crystal  symmetry  system  experimental value  functional  remark  result
manganotapiolite (manganese(II) tantalate)  -  -  -  Boltzmann equation in r2SCAN  -  wave-like tunneling fraction of the lattice thermal conductivity at 300 K from the Boltzmann transport equation with r2SCAN 9.00 %; average phonon broadening relative to mode frequency at 300 K from the BTE with the r2SCAN functional 3.10 %
Na2SrCl4  Cmcm  (130) surface  -  DFT-r2SCAN  -  specific surface energy 0.27 J/m2
Nb-Rh-Au compound Nb$_{6}$RhAu  Pm$\bar{3}$  -  -  r2SCAN, from the optical spectrum  -  ω$_{p}$,intra 2.96 eV
Ag$_{2}$SnTe$_{2}$Se  Cmc2$_{1}$  gap: G0W0, wavelength: 248, thickness: 500  -  r2SCAN with independent particles and G0W0's gap, where absorption reaches 1 per μm  -  photon energy at α = 1 × 10⁴ cm⁻¹ 0.47 eV
Sr3AsP  Pnma  -  -  DFT-r2SCAN  -  calculated density 3.93 g/cm^3; formation energy with respect to competing phases -16 meV per atom; crystal binding energy relative to isolated atoms 3.65 eV/atom
La2SeS2  P-3m1  -  -  DFT-HSE06  -  calculated E$_{g}$ 2.96 eV
Zr$_{4}$SiC$_{2}$  Cmcm  -  -  DFT-r2SCAN  -  magnetic moment per atom 0.00 μB/atom
Y3CrO6  R-3  -  -  DFT-HSE06  -  HSE06 integrated intensity of the strongest infrared band 1664 km/mol per formula unit; summed intensity of all IR-active modes per unit volume with the HSE06 hybrid functional 61.80 km/mol per Å³; HSE06 intensity of the strongest IR band as a share of the total IR intensity 20 %; HSE06 maximum zone-center phonon frequency without the non-analytical term correction 642 cm^-1
CdI2-type silicon(IV) sulfide  -  -  -  Boltzmann equation in r2SCAN+rVV10  -  wave-like tunneling fraction of the lattice thermal conductivity at 300 K from the Boltzmann transport equation with r2SCAN 1.00 %; ratio of largest to smallest principal lattice thermal conductivity at 300 K from the phonon Boltzmann equation at the r²SCAN level 12.25; minimum over directions of the lattice thermal conductivity κ$_{l}$ at 300 K from r2SCAN Boltzmann transport 2.90 W/mK; average phonon broadening relative to mode frequency at 300 K from the BTE with the r2SCAN functional 1.00 %; directionally averaged lattice thermal conductivity κ$_{L}$ at 300 K from the r2SCAN phonon BTE 24.65 W/mK
Cu$_{2}$BeGeSe$_{4}$  I$\bar{4}$  temperature: 300  -  DFT-r2SCAN  -  κ$_{L}$ along c at 300 K (r2SCAN-BTE) 7.70 W/mK
iron cobalt silicide Fe$_{6}$CoSi  R$\bar{3}$m  -  -  DFT-r2SCAN  -  bulk elastic modulus 182 GPa
Y3Se2S2  C2/m  -  -  DFT-PBEsol  -  electrical resistivity at 300 K 34.1 μΩ·cm
chalcopyrite silver gallium ditelluride  -  -  band gap = 1.32 eV (chalcopyrite, direct), band gap = 1.35 eV (chalcopyrite)  DFT-HSE06  -  calculated smallest direct band-gap energy E$_{g}$,dir 1.25 eV; bandgap calculated with spin–orbit coupling (SOC) 1.02 eV
molybdenum digermanide  P6$_{2}$22  -  -  DFT-r2SCAN  -  magnetic moment per atom 0.00 μB/atom
lanthanum tantalum nitride LaTaN$_{3}$  P2$_{1}$/c  gap: G0W0  -  MPB, on r2SCAN with the gap of G0W0 from r2SCAN  the shortest wavelength that was tried  shortest wavelength with anomalous dispersion in a waveguide 1111 nm
Rb₂NdAs₅O₁₅  Cc, #9  -  -  DFT-r2SCAN  -  bulk elastic modulus 45 GPa
yttrium scandium nitride YSc$_{2}$N$_{3}$  Immm  -  -  DFT-r2SCAN  -  calculated smallest direct band-gap energy E$_{g}$,dir 0.93 eV
Y3C2  P-3m1  -  -  r2SCAN+rVV10  -  rigidity modulus 30 GPa; Young's modulus 77 GPa
Ta-Be compound Ta$_{3}$Be$_{2}$  P4/mbm  -  superconducting temperature = 1 K (tetragonal)  Eliashberg theory (on r2SCAN's linear response, with PBEsol's spin-orbit correction)  -  Sommerfeld coefficient γ (r2SCAN, SOC-corrected where applicable) 13.26 mJ/(mol K²); anisotropic Eliashberg T$_{c}$ (r2SCAN, with any spin-orbit correction) 2.6 K; λ 0.60; superconducting transition temperature from isotropic Eliashberg theory 2.5 K; superconducting gap variation across the Fermi surface (r2SCAN, SOC-corrected where applicable) 38 %; intrinsic London penetration depth from r²SCAN, with any correction for spin-orbit coupling 54 nm
titanium nitride Ti$_{4}$N  Cmmm  -  -  DFT-r2SCAN  -  magnetic moment per atom 0.00 μB/atom
wolframite-type scandium orthotantalate  -  -  -  r2SCANh  -  calculated smallest direct band-gap energy E$_{g}$,dir 5.59 eV; bandgap calculated with spin–orbit coupling (SOC) 5.58 eV; calculated density 6.93 g/cm^3; formation energy with respect to competing phases -76 meV per atom
AgCuHgSiS$_{4}$  I$\bar{4}$  -  -  r2SCAN+rVV10  -  rigidity modulus 20 GPa; Young's modulus 56 GPa
MgAl2GeN4  I-42m  temperature: 300, mass of: Mg, mass: 65.4  -  Boltzmann equation in r2SCAN, with Mg's mass set to 65.4  -  κ$_{l}$,avg (300 K, BTE, r2SCAN, mass of one element modified) 81.70 W/mK; largest principal value of the r2SCAN BTE lattice thermal conductivity tensor at 300 K with the mass of one element artificially altered 85.52 W/mK; lowest directional κ$_{L}$ at 300 K (r2SCAN, phonon BTE, mass of one element altered) 74.07 W/mK; ratio of maximum to minimum directional lattice thermal conductivity at 300 K from the Boltzmann transport equation with r2SCAN and an altered atomic mass for one element 1.15; isotopically pure average lattice thermal conductivity at 300 K (r2SCAN, BTE, one element's mass changed) 92.58 W/mK; mean fractional linewidth ⟨Γ/ω⟩ at T = 300 K from the phonon BTE (r2SCAN, one element assigned a different mass) 0.30 %
Ta3WTe2S6  Imm2  -  -  r2SCAN, for the best-conducting or the mean polarisation  above a zero of ε1 at 0.97 eV that is too damped to count  energy of the first plasmon for the polarisation of highest conductivity or averaged over polarisations 21.14 eV